Simulation summary

compound  symmetry  case  method  remark  result
cubic BN  -  tungsten interstitial (W<sub>i</sub>), best-case growth conditions for incorporation, μ_W = 0 eV with the elemental standard state as zero  r²SCAN with HSE06 band edges  a lower state may be missing; an unsure finite-size correction; not checked against measurements  formation energy with Fermi level at valence band top (charge +4) 13.83 eV; formation energy with Fermi level at valence band top (charge +3) 13.25 eV
tungstenite (WS<sub>2</sub>)  P6<sub>3</sub>/mmc  hafnium dopant on a tungsten site (Hf<sub>W</sub>), best-case growth conditions for incorporation, μ_Hf = -2.67 eV and μ_W = 0 eV with the elemental standard states as zero  r²SCAN+rVV10 with HSE06 band edges  the defect may not keep this charge in a larger cell; not checked against measurements  formation energy with Fermi level at valence band top (charge +1) 2.38 eV
sinoite (Si<sub>2</sub>ON<sub>2</sub>)  -  palladium dopant on a silicon site (Pd<sub>Si</sub>), atoms exchanged with reservoirs of the pure elements  hybrid DFT (HSE06)  a hybrid suits this metal reservoir poorly; not checked against measurements  formation energy with Fermi level at valence band top (charge -3) 20.15 eV; formation energy with Fermi level at valence band top (charge -4) 25.67 eV
ZnTe  -  lithium dopant on a zinc site (Li<sub>Zn</sub>), best-case growth conditions for incorporation, μ_Li = -1.77 eV and μ_Zn = -1.07 eV with the elemental standard states as zero  r²SCAN+rVV10 with HSE06 band edges  not checked against measurements  formation energy with Fermi level at valence band top (charge -1) 1.00 eV; formation energy with Fermi level in mid gap -0.16 eV
rutile GeO<sub>2</sub>  P4<sub>2</sub>/mnm  tantalum interstitial (Ta<sub>i</sub>), best-case growth conditions for incorporation, μ_Ta = -4 eV with the elemental standard state as zero  r²SCAN with HSE06 band edges  a lower state may be missing; not checked against measurements  formation energy with Fermi level at valence band top (charge +1) 6.16 eV
α-AlF3  R-3c  Mg on Al's site, in the growth that favours it most, with chemical potentials relative to the elements of -9.34 eV for Mg and -12.23 eV for Al  r²SCAN with HSE06 band edges + a polaron self-interaction correction  not checked against measurements  formation energy with Fermi level at valence band top (charge 0) 1.10 eV
2H-MoTe<sub>2</sub>  -  carbon interstitial (C<sub>i</sub>), best-case growth conditions for incorporation, μ_C = 0 eV with the elemental standard state as zero  r²SCAN+rVV10 with HSE06 band edges  a lower state may be missing; not converged with the cell's size; not checked against measurements  formation energy with Fermi level at valence band top (charge -2) 5.18 eV
triclinic Ge<sub>4</sub>Se<sub>3</sub>S  P-1  carbon dopant on a germanium site (C<sub>Ge</sub>), ordered alloy, site 2i (3 × Se, avg. 2.55 Å), optimal growth for this defect, Δμ(C) = 0 eV, Δμ(Ge) = 0 eV vs. pure elements  r²SCAN+rVV10 with HSE06 band edges  not checked against measurements  formation energy with Fermi level at valence band top (charge +2) 3.41 eV; formation energy with Fermi level at valence band top (charge +1) 3.54 eV; formation energy with Fermi level at valence band top (charge 0) 4.08 eV; formation energy with Fermi level in mid gap 4.08 eV
tetragonal ZrO<sub>2</sub>  -  tantalum interstitial (Ta<sub>i</sub>), best-case growth conditions for incorporation, μ_Ta = 0 eV with the elemental standard state as zero  r²SCAN with HSE06 band edges  a lower state may be missing; not checked against measurements  formation energy with Fermi level at valence band top (charge +3) -7.48 eV; formation energy with Fermi level at valence band top (charge +2) -3.87 eV; formation energy with Fermi level at valence band top (charge +1) -0.26 eV
B-Nb2O5  C2/c  P on O's site, on the 4e site with 2 Nb neighbours at a mean 1.93 Å, in the growth that favours it most, with chemical potentials relative to the elements of -1 eV for P and -3.19 eV for O  r²SCAN with HSE06 band edges  not checked against measurements  formation energy with Fermi level at valence band top (charge +5) -12.32 eV; formation energy with Fermi level at valence band top (charge +2) -2.26 eV
beta-Si<sub>3</sub>N<sub>4</sub>  -  iridium dopant on a silicon site (Ir<sub>Si</sub>), atoms exchanged with reservoirs of the pure elements  hybrid DFT (HSE06)  a hybrid suits this metal reservoir poorly; not checked against measurements  formation energy with Fermi level at valence band top (charge -4) 22.46 eV
GeSi3  P-4m2  Cr on Ge's site, an ordered alloy, in the growth that favours it most, with chemical potentials relative to the elements of -0.79 eV for Cr and 0 eV for Ge  r²SCAN with HSE06 band edges  not checked against measurements  formation energy with Fermi level at valence band top (charge 0) 3.07 eV; formation energy with Fermi level at valence band top (charge -1) 3.92 eV; formation energy with Fermi level in mid gap 3.07 eV
cubic BAs  F-43m  silicon dopant on a boron site (Si<sub>B</sub>), best-case growth conditions for incorporation, μ_Si = -0.33 eV and μ_B = -0.24 eV with the elemental standard states as zero  r²SCAN with HSE06 band edges  not checked against measurements  formation energy with Fermi level at valence band top (charge +1) 0.87 eV; formation energy with Fermi level in mid gap 1.78 eV
3C-SiC  F-43m  Li on Si's site, in the growth that favours it most, with chemical potentials relative to the elements of -0.17 eV for Li and -0.58 eV for Si  r²SCAN with HSE06 band edges  an unsure finite-size correction; not checked against measurements  formation energy with Fermi level at valence band top (charge -3) 10.73 eV
monoclinic HfZrO<sub>4</sub>  P2<sub>1</sub>  silicon dopant on a zirconium site (Si<sub>Zr</sub>), ordered alloy, at the chemical-potential limit that minimizes the defect formation energy, μ_Si = -7.11 eV and μ_Zr = -9.04 eV referenced to the elements  r²SCAN with HSE06 band edges  not checked against measurements  formation energy with Fermi level at valence band top (charge 0) 2.71 eV; formation energy with Fermi level at valence band top (charge -1) 7.50 eV; formation energy with Fermi level at valence band top (charge -2) 12.45 eV; formation energy with Fermi level in mid gap 2.71 eV
zinc-blende CdS  F-43m  hydrogen dopant on a sulfur site (H<sub>S</sub>), best-case growth conditions for incorporation, μ_H = -0.71 eV and μ_S = -1.61 eV with the elemental standard states as zero  r²SCAN with HSE06 band edges + a hydrogenic model with r²SCAN's band mass  not checked against measurements  formation energy with Fermi level at valence band top (charge 0) 2.45 eV
ZnO  -  beryllium dopant on a zinc site (Be<sub>Zn</sub>), best-case growth conditions for incorporation, μ_Be = -2.67 eV and μ_Zn = 0 eV with the elemental standard states as zero  r²SCAN with HSE06 band edges  not checked against measurements  formation energy with Fermi level at valence band top (charge 0) 0.56 eV; formation energy with Fermi level in mid gap 0.56 eV
orthorhombic HfO<sub>2</sub>  Pca2<sub>1</sub>  nitrogen dopant on an oxygen site (N<sub>O</sub>), 4a site coordinated by 3 Hf and 1 O, average neighbour distance 2.21 Å, with elemental reservoirs  hybrid DFT (HSE06)  not checked against measurements  formation energy with Fermi level at valence band top (charge 0) 5.36 eV; formation energy with Fermi level at valence band top (charge -1) 7.69 eV
GaN  -  antimony dopant on a gallium site (Sb<sub>Ga</sub>), best-case growth conditions for incorporation, μ_Sb = -0.2 eV and μ_Ga = -0.27 eV with the elemental standard states as zero  r²SCAN with HSE06 band edges  not checked against measurements  formation energy with Fermi level at valence band top (charge +2) -0.26 eV; formation energy with Fermi level at valence band top (charge +1) 2.20 eV; formation energy with Fermi level at valence band top (charge 0) 5.00 eV; formation energy with Fermi level in mid gap 2.95 eV
2H-MoS2  P63/mmc  interstitial As, in the growth that favours it most, with chemical potentials relative to the elements of 0 eV for As  r²SCAN+rVV10 with HSE06 band edges  a lower state may be missing; not checked against measurements  formation energy with Fermi level at valence band top (charge +3) 3.19 eV; formation energy with Fermi level at valence band top (charge +2) 3.27 eV; formation energy with Fermi level at valence band top (charge +1) 3.73 eV; formation energy with Fermi level at valence band top (charge 0) 4.55 eV; formation energy with Fermi level at valence band top (charge -1) 5.17 eV; formation energy with Fermi level at valence band top (charge -2) 6.98 eV
cristobalite-like GeSe2  I-42d  B on Ge's site, in the growth that favours it most, with chemical potentials relative to the elements of -0.44 eV for B and -0.84 eV for Ge  r²SCAN+rVV10 with HSE06 band edges + a polaron self-interaction correction  not checked against measurements  formation energy with Fermi level at valence band top (charge 0) 0.79 eV
alpha-quartz SiO2  P3221  As on O's site, in the growth that favours it most, with chemical potentials relative to the elements of -0.09 eV for As and -4.45 eV for O  r²SCAN with HSE06 band edges  not converged with the cell's size; not checked against measurements  formation energy with Fermi level at valence band top (charge +1) 0.30 eV; formation energy with Fermi level at valence band top (charge 0) 2.79 eV; formation energy with Fermi level at valence band top (charge -1) 7.97 eV; formation energy with Fermi level in mid gap 2.79 eV
beta-MoSi2  P6222  I on Si's site, in the growth that favours it most, with chemical potentials relative to the elements of -1.06 eV for I and -0.49 eV for Si  r²SCAN with HSE06 band edges  an unsure finite-size correction; not checked against measurements  formation energy with Fermi level at valence band top (charge +3) 7.24 eV; formation energy with Fermi level at valence band top (charge +2) 7.68 eV; formation energy with Fermi level at valence band top (charge +1) 8.10 eV; formation energy with Fermi level in mid gap 8.05 eV
hexagonal La<sub>2</sub>O<sub>3</sub>  P-3m1  lead dopant on a lanthanum site (Pb<sub>La</sub>), best-case growth conditions for incorporation, μ_Pb = -1.48 eV and μ_La = -7.53 eV with the elemental standard states as zero  r²SCAN with HSE06 band edges  not checked against measurements  formation energy with Fermi level at valence band top (charge +1) -0.79 eV; formation energy with Fermi level at valence band top (charge 0) 1.14 eV; formation energy with Fermi level at valence band top (charge -1) 2.70 eV; formation energy with Fermi level in mid gap 0.06 eV
InAl7N8  Cm  Co on In's site, an ordered alloy, with chemical potentials relative to the elements of -0.07 eV for Co and 0 eV for In  r²SCAN with HSE06 band edges  not checked against measurements  formation energy with Fermi level at valence band top (charge +2) -0.77 eV; formation energy with Fermi level at valence band top (charge +1) -0.19 eV; formation energy with Fermi level at valence band top (charge 0) 0.95 eV; formation energy with Fermi level at valence band top (charge -1) 3.40 eV; formation energy with Fermi level at valence band top (charge -2) 8.68 eV; formation energy with Fermi level in mid gap 0.95 eV
In4AsP3  P-43m  interstitial Al, an ordered alloy, in the growth that favours it most, with chemical potentials relative to the elements of -0.76 eV for Al  r²SCAN+rVV10 with HSE06 band edges  a lower state may be missing; an unsure finite-size correction; not checked against measurements  formation energy with Fermi level at valence band top (charge +3) 0.64 eV; formation energy with Fermi level in mid gap 2.35 eV
anatase TiO<sub>2</sub>  I4<sub>1</sub>/amd  silicon dopant on a titanium site (Si<sub>Ti</sub>), best-case growth conditions for incorporation, μ_Si = -1.08 eV and μ_Ti = -2.02 eV with the elemental standard states as zero  r²SCAN with HSE06 band edges  not checked against measurements  formation energy with Fermi level at valence band top (charge +3) -1.48 eV; formation energy with Fermi level at valence band top (charge +1) 0.29 eV; formation energy with Fermi level at valence band top (charge 0) 1.05 eV; formation energy with Fermi level in mid gap 1.05 eV
cubic SrTiO<sub>3</sub>  -  boron interstitial (B<sub>i</sub>), best-case growth conditions for incorporation, μ_B = -0.58 eV with the elemental standard state as zero  r²SCAN with HSE06 band edges  a lower state may be missing; not checked against measurements  formation energy with Fermi level at valence band top (charge +3) -7.41 eV; formation energy with Fermi level in mid gap -2.42 eV
2H-WSe2  P63/mmc  H on Se's site, in the growth that favours it most, with chemical potentials relative to the elements of -0.71 eV for H and -0.92 eV for Se  r²SCAN+rVV10 with HSE06 band edges  not checked against measurements  formation energy with Fermi level at valence band top (charge +1) 2.11 eV; formation energy with Fermi level at valence band top (charge 0) 2.58 eV; formation energy with Fermi level at valence band top (charge -1) 3.61 eV; formation energy with Fermi level in mid gap 2.58 eV
bixbyite In<sub>2</sub>O<sub>3</sub>  Ia-3  arsenic dopant on an indium site (As<sub>In</sub>), site 8a, first shell 6 × O at 2.18 Å on average, in the dopant's best-case growth limit, with As at -0.46 eV and In at -1.94 eV versus their elemental reference phases  r²SCAN with HSE06 band edges  a lower state may be missing; not checked against measurements  formation energy with Fermi level at valence band top (charge +2) -3.90 eV; formation energy with Fermi level in mid gap -1.30 eV
rhombohedral ZnInGaO<sub>4</sub>  R3m  aluminum dopant on a zinc site (Al<sub>Zn</sub>), best-case growth conditions for incorporation, μ_Al = -3.89 eV and μ_Zn = -0.21 eV with the elemental standard states as zero  r²SCAN with HSE06 band edges + a hydrogenic model with r²SCAN's band mass  not checked against measurements  formation energy with Fermi level at valence band top (charge 0) 0.26 eV
diamond-cubic Ge  Fd-3m  Sb on Ge's site, in the growth that favours it most, with chemical potentials relative to the elements of 0 eV for Sb and 0 eV for Ge  r²SCAN with HSE06 band edges + a hydrogenic model with r²SCAN's band mass  an unsure finite-size correction; not checked against measurements  formation energy with Fermi level at valence band top (charge 0) 1.09 eV